Computed values

* PdTi5 (No. 65), +3% axial strain in the [100] direction: PBEsol density of states within about 0.2 eV of the Fermi level 1.425 states/eV per atom, energy relative to the unstrained cell 1.837 meV/atom, uniaxial stress, positive in tension 1.585 GPa
* delta-AuSn (P63/mmc), +1% uniaxial strain along [11-20], other dimensions held: LDA density of states within about 0.2 eV of the Fermi level 0.330 states/eV per atom, mean Fermi velocity 11.37 10⁵ m/s